Computed values

rev-vdW-DF2//r²SCAN+rVV10 predicts that CH4 adsorbed on α-cristobalite SiO2(101) with 4.9 Si-CH3 per nm² (coverage 0.61 per nm², intact) (remark: not checked against measurements) has an E<sub>ad</sub> (negative values indicate attraction to the surface) of -0.12 eV.
ωB97M-V//r²SCAN+rVV10 gives SF<sub>4</sub> precursor or reactant on a fluorinated α-Al<sub>2</sub>O<sub>3</sub>(0001) surface with 15.3 bridging fluorine atoms per nm² (coverage 0.73 per nm², intact) (remark: not checked against measurements) an E<sub>ad</sub> (negative values indicate attraction to the surface) of -0.27 eV.
RPBE-D3//r²SCAN+rVV10 gives Zr(NMe2)4 adsorbed on Ge(100)-(2×1), with one H on each dimer atom (coverage 0.78 per nm², intact) (remark: not checked against measurements) an E<sub>ad</sub> (negative values indicate attraction to the surface) of -0.65 eV.
RPBE gives the C<sub>2</sub>H<sub>4</sub> adsorption complex on clean Rh(111) (coverage 1.01 per nm², intact) (remark: the same calculation in r2SCAN+rVV10 missed its lab check) an E<sub>ad</sub> (negative values indicate attraction to the surface) of -0.57 eV.